Sc18Hf4Zn41 (P3), compare: mixture
functional: DFT (PBEsol)
PBEsol band gap: 0.00 eV